Simulation summary

crystal & space group & system & functional & remark & result \\
\hline
the reaction Ir(EtCp)* → Ir* + (EtCp)* on Si-terminated IrSi(011) (axes b < a < c) & - & - & r2SCAN+rVV10//rev-vdW-DF2 & the same calculation in rev-vdW-DF2 missed its lab check; DFT didn't follow the whole path & E$_{a}$ from the adsorbed reactant 3.17 eV \\
the gas-phase reaction MoCp(CO)2(NO) → MoCp(CO)2 + NO & - & - & a collision-limit estimate on ωB97M-V//PBE0-D3(BJ) with Lindemann falloff & not checked against measurements; unsure, as CCSD(T) disagrees; a ground state's spin is unsure & log10 of the upper-bound first-order rate constant (s⁻¹) at 300 °C under 100 Pa of N$_{2}$ -8.6 \\
clean TiN(100) surface & - & ordered monolayer of the phosphonic acid C10H6F17O3P (R-PO(OH)2 → RPO3H* + ½ H2, R = 1H,1H,2H,2H-perfluorodecyl), 3.2 molecules/nm², 2 per cell & optB88-vdW on rev-vdW-DF2 geometries & not checked against measurements & grafting energy per molecule from the vapour onto the ungrafted surface (favourable when negative) -4.35 eV \\
wurtzite zinc(II) oxide & P6$_{3}$mc & vacancy–Al defect pair (Va$_{\mathrm{Zn}}$–Al$_{\mathrm{Zn}}$), charge 0, spin 1/2, about C1 symmetry, nucleus: Zn with 4 O at 1.94 to 2.00 Å, 2.0 Å from the atom with the most spin & DD-PBE0 on HSE06 geometries & the isotropic part lacks core polarization & ⁶⁷Zn Fermi contact parameter a -18.7 MHz; ⁶⁷Zn dipolar hyperfine coupling T (A∥ = a$_{iso}$ + 2T) -1.82 MHz \\
interstitial H near the a-HfO$_{2}$/a-SiO$_{2}$ interface & - & d = 5.5 Å from interface 2 into a-HfO$_{2}$, bonding: 1 O (q = +2), 3 Hf (q = -1) & hybrid DFT (HSE06) & one site in one model; the H stays a proton, with its electrons on the stack's own atoms; this method missed its lab check & effective electron correlation energy, U_eff, of the defect in charge state 0 -2.54 eV \\
Si(110), with one H on each top Si atom & - & etch step (*Si)SiCl3 → *SiCl + SiCl2(g) (SiCl2 leaving; once the site has reacted with 2 HCl), 1.25 nm² cell & HSE06-D3(BJ)//r2SCAN+rVV10 & its k-points omit Γ, so the gap may be too wide & computed E$_{g}$ of the thin slab before reaction, surface states included 2.11 eV; E$_{HOMO}$ − E$_{vac}$ of the slab before reaction -6.04 eV; lowest unoccupied level of the slab relative to the vacuum level before reaction -3.93 eV \\
fluorinated (111) surface of cubic bixbyite In$_{2}$O$_{3}$ with 3.4 bridging F atoms per nm² & - & surface O atom (bonded to 4 In; 2.2 Å below the surface's top heavy atom; one of 3 alike) & r2SCAN+rVV10 & - & shortest O–In bond 2.07 Å; maximum O–In bond length 2.34 Å \\
bare Ir(111) slab & - & C atom (bonded to 3 H and O) of intact adsorbed MeOH, at a coverage of 0.98/nm² & PBEsol ΔSCF on r2SCAN+rVV10 geometries & - & carbon 1s electron binding energy below the Fermi level after calibration against a single experimental peak 285.83 eV \\
freestanding HfO$_{2}$ membrane with (-111) faces and 5 cation layers, derived from the monoclinic P21/c polymorph & - & with 3 adsorbed HCl per face in a 44 Å² surface unit cell & one-shot HSE06 on r2SCAN+rVV10 orbitals and geometries & not checked against measurements & surface energy σ (mean of both faces, relative to the crystal and free HCl at 0 K) -0.2 J m-2; energy with respect to the bulk monoclinic (P21/c) phase and isolated HCl at 0 K -47.8 meV per cation; E$_{ads}$ per HCl on the clean slab (negative if exothermic) -1.183 eV \\
La/Nb co-substituted Pca2₁ ZrO$_{2}$ (La on 3.12% of cation sites, Nb on 3.12% of cation sites) & - & fully relaxed, single Zr$_{30}$LaNbO$_{64}$ SQS & r2SCAN+rVV10 & - & mean BEC of La 4.37 e; mean BEC of Zr 5.39 e; mean BEC of Nb 6.24 e; mean BEC of O -2.69 e \\
rutile titania & - & Ti-site Cu (Cu$_{\mathrm{Ti}}$), charge +2, spin 5/2, about C1 symmetry, nucleus: O with 2 Ti at 1.90 Å and 1 Cu at 1.95 Å, 1.95 Å from the atom with the most spin & PBEsol on HSE06 geometries & a lower, rearranged state exists; not a gapped ground state in this method & isotropic ¹⁷O hyperfine constant A$_{iso}$ -8.60 MHz; ¹⁷O axial hyperfine parameter b with A∥ = a + 2b -3.38 MHz; ¹⁷O nuclear quadrupole coupling e²Qq/h -2.97 MHz; Voronoi atomic spin population ρ 0.140 electrons \\
bare Rh(111) & - & surface Rh atom (bonded to 9 Rh, and to Mo of the adsorbate; 0.1 Å above the adsorbate-free surface's top heavy atom) beside the adsorbed product of the step MoO2Cl2 → MoO2Cl* + Cl*, coverage 1.01 per nm² & r2SCAN+rVV10 & the product may have lower forms & shortest Rh–Rh bond 2.62 Å; longest Rh-Rh bond distance 2.79 Å; Rh(surface)-Mo(adsorbate) bond distance 2.43 Å \\
O vacancy in the near-interface region of a SiO$_{2}$/Si$_{3}$N$_{4}$ heterostructure & - & 0.4 Å from interface 1 in a-SiO$_{2}$, coordinated by 2 Si, E$_{F}$ at the a-Si$_{3}$N$_{4}$ VBM, chemical potential referenced to O$_{2}$ molecules & DFT (r2SCAN) & one site in one model; not converged with the cell's size; not checked against measurements & E^f (q = +2) 6.84 eV \\
the gas-phase dissociative ionization e⁻ + ScH(OMe)2 → ScH(OMe)⁺ + OCH3 + 2 e⁻ & - & - & PBE0-D3(BJ)//ωB97X-D3(BJ) & not checked against measurements & 0 K thermochemical limit for the reaction 10.92 eV \\
neutral Co atom interacting with a neutral Ru atom in vacuum & - & lowest state found, V(r)/(Z_1Z_2e²/4πε_0r) & scalar-relativistic r2SCAN & not checked against measurements; r2SCAN's free Co atom has a configuration that isn't the lowest in CCSD(T) & screening function at r = 1.5 Å 0.000466; screening function at r = 1.6 Å 0.000179; screening function at r = 1.8 Å -0.000169; screening function at r = 2 Å -0.000312 \\
polar orthorhombic (Pca21) ZrO2 with Co on 6.25% of the cation sites and compensating vacancies on 3.12% of the O sites & - & stress-free, one quasi-random Zr30Co2O62 cell, uniform polarization reversal through the tetragonal structure & DFT (r2SCAN) & the same calculation in r2SCAN+rVV10 missed its lab check; probably an upper bound; real films switch at far lower fields & forward intrinsic coercive field (maximum-slope estimate from the switching path) 7.1 MV/cm; E$_{c}$,int from the path's maximum slope, backward direction 3.3 MV/cm \\
N at the Σ13 (31-40)[0001] symmetric tilt grain boundary in hcp Ru & - & one solute atom per 0.83 nm² & DFT (r2SCAN) & this method missed its lab check & minimum segregation energy over all sites, relative to an interstitial site in bulk Ru (negative if bound) -1.52 eV \\
a-In–Ga–Zn–O with cation ratio In:Ga:Zn = 2:3:1 & - & O atom (bonded to 1 In, 2 Ga and 1 Zn; 2.69 Å from the defect) at an O vacancy holding one H (charge +1; as H on metal; the missing O was bonded to 1 In and 2 Ga; nearest metals Ga at 1.7 Å, In at 2.0 Å, Ga at 2.8 Å, Ga at 2.9 Å and Ga at 3.3 Å) & HSE06 on r2SCAN geometries & such values missed their lab check; a learned potential made the glass & ¹⁷O quadrupole coupling constant (C_Q) 3.29 MHz \\
neutral Ne atom interacting with a neutral Br atom in vacuum & - & head-on impact, CM-frame energies, lowest electronic state obtained & scalar-relativistic CCSD(T) & not checked against measurements & distance of closest approach at 1000 eV 0.4455 Å; distance of closest approach at 3000 eV 0.2922 Å \\
fcc gold & - & after r2SCAN structural relaxation & LAK + Boltzmann transport with a constant mean free path & not checked against measurements & orbital contribution to the transverse MR ratio (3-axis avg., B·λ = 100 T·nm) 0.042 %; orbital contribution to the transverse MR ratio (3-axis avg., B·λ = 1000 T·nm) 2.3 %; longitudinal orbital MR (three-axis average, field × mean free path = 100 T nm) 0.082 %; longitudinal orbital MR (three-axis average, field × mean free path = 1000 T nm) 4.4 % \\
Co(0001) with 1 ML of H in fcc hollow sites & - & reaction BuSH → SBu* + H* (by S-H scission; BuSH = butanethiol), surface cell area 0.84 nm² & RPBE//r2SCAN+rVV10 & r2SCAN+rVV10 missed its lab check on barriers & surface reaction barrier starting from the adsorbed state 1.34 eV; energy of the transition state with respect to the separated reactants 1.66 eV \\
a-SiO$_{2}$ surface, OH coverage 4.1 nm⁻² & - & etch step (*O)SiF3 + HF(g) + HF(g) → *OH + HF(g) + SiF4(g) (HF breaking the last Si-O back bond, with a second HF as the proton's relay; once the site has reacted with 2 HF), initial bond lengths at one Si site: Si–F 1.57, 1.57, 1.57 Å, Si–O 1.59 Å, cell area 1.45 nm² & ωB97M-V//r2SCAN+rVV10 & r2SCAN+rVV10 missed its lab check on barriers; a higher saddle may lie on the way; a lower path may exist; one patch of a glass that a learned potential made; one site of one small amorphous model; the surface is metastable, as it has a lower form & E(TS) − E(adsorbed state) 1.37 eV; E$_{TS}$ − E$_{separated}$ reactants 0.15 eV; E$_{a}$,rev (from the adsorbed products) 0.86 eV; overall activation energy with desorption included, taken as the largest climb from any state to a later one 1.37 eV \\
the gas-phase ion-pair formation e⁻ + ZnF(OH) → ZnF⁺ + OH⁻ + e⁻ & - & - & r2SCAN-D4//ωB97X-D3(BJ) & not checked against measurements & 0 K thermochemical limit for the reaction 12.06 eV \\
indium gallium oxide (amorphous, 2 In per 1 Ga) & - & O atom (bonded to 2 In and 1 Ga at 1.90 to 2.04 Å), no defects, quench #1 & LAK on r2SCAN geometries & such values missed their lab check; a learned potential made the glass & ¹⁷O quadrupole coupling constant (C_Q) 4.69 MHz \\
NiCl$_{2}$(10-14) & - & ligand transfer Cl* + HI → I* + HCl, which hands I to a top Ni atom (originally bonded to 5 Cl), 1.44 nm² supercell & RPBE//r2SCAN+rVV10 & not checked against measurements & E$_{ads}$ of the reactant prior to reaction (more negative = stronger binding) 0.02 eV; reaction energy from the separated reactants to the separated products -0.03 eV; reaction energy from the separated reactants to the adsorbed products, before desorption 0.11 eV; desorption energy of the product molecule -0.14 eV \\
amorphous In-Ga-Zn oxide (In:Ga:Zn = 1:3:2) & - & O atom (bonded to 2 Ga and 1 Zn at 1.83 to 1.93 Å), defect-free, quenched sample 2 & HSE06 on r2SCAN geometries & such values missed their lab check; a learned potential made the glass & ¹⁷O quadrupole coupling constant (C_Q) 5.33 MHz \\
Ti substituting for Ru at the coincidence interface of RuAl(110) with Ti-terminated TiN(111) & - & 1 solute per 1.64 nm², 13:21 surface unit cell match, twist angle 11.3°, TiN strain 1.7% and -1.2% & DFT (r2SCAN) & not checked against measurements; an idealized interface, with no sites tried inside the TiN; the conductor would break within itself first & free-surface segregation energy (substitutional, bulk RuAl reference, solute on the RuAl fracture face, negative = binding) -0.90 eV \\
Al vacancy on Al-terminated θ-CuAl2(211) & - & unreconstructed surface, lowest-energy termination & RPBE + transition-state theory with r2SCAN vibrations & the same calculation in r2SCAN missed its lab check on pure metals' adatoms; this ideal face wouldn't be stable in equilibrium & log10 of the defect diffusivity perpendicular to [-111] in cm²/s at 300 °C -6.0; base-10 logarithm of the surface mass-transport coefficient δD in cm³ s⁻¹ across [-111] at 100 °C, stoichiometric material -21.1; base-10 logarithm of the surface mass-transport coefficient δD in cm³ s⁻¹ across [-111] at 300 °C, stoichiometric material -17.0; base-10 logarithm of the surface mass-transport coefficient δD in cm³ s⁻¹ across [-111] at 400 °C, stoichiometric material -15.9 \\
single S-for-Pt substitution in the uppermost atomic plane of Pt(111) & - & S moves off-site on relaxation & rev-vdW-DF2 & metastable, as the impurity lies lower away from the site & S height above the topmost atoms of the clean surface 1.38 Å; S displacement from the ideal lattice site 2.00 Å; S–Pt nearest-neighbour distance 2.21 Å; Bader net atomic charge Q(S) -0.05 e; maximal displacement magnitude among host atoms 0.13 Å \\
thermal ALD of Mo on Mo(321) from Mo(N(CH3)2)4, then HCOOH & - & doses: 10 Pa for 2 s then 100 Pa for 10 s, with 5 s purges & a mean-field microkinetic model on rev-vdW-DF2 (worse than guessing on published processes) & this model missed its lab check; every site acts as a step edge in the model; the model has no sink for the precursor's carbon, so any that stays limits growth; no sign that the precursor is stable; saturation is unsure, as dense layers rebuild the surface; rests on which adsorbates are assumed to crowd each other; the precursor may go on decomposing, so the real window may end far lower; the film may be impure & high-temperature end of the ALD window for a scan from 50 to 400 °C 400 °C \\
a-In–Ga–Zn–O with cation ratio In:Ga:Zn = 1:4:1 & - & Ga atom (bonded to 4 O; 3.14 Å from the defect) at interstitial H (charge -1; as H on metal; nearest metals Ga at 1.6 Å, Ga at 1.7 Å, Ga at 2.9 Å, Ga at 3.1 Å and Ga at 3.2 Å) & DFT (r2SCAN) & not checked against measurements; a learned potential made the glass; usually not the lowest form at this charge; without the cell's charged background, about 0.2 eV higher per unit of positive charge; with the core hole its sign may differ & initial-state Ga 1s binding energy relative to the average for gallium in the defect-free film -0.37 eV; Ga 1s binding energy shift without final-state effects, relative to the same atom in the absence of the defect -0.74 eV \\
the gas-phase oxidative addition IrCl3 + SiH4 → IrH(SiH3)Cl3 & - & - & PW6B95-D3(BJ)//ωB97X-D3(BJ) & the same calculation in ωB97M-V missed its lab check on transition metals' reaction enthalpies; a ground state's spin is unsure; a species has a lower, rearranged form; strong spin-orbit coupling is left out & reaction enthalpy ΔH$_{r}$ (298 K) -106.1 kJ mol⁻¹ \\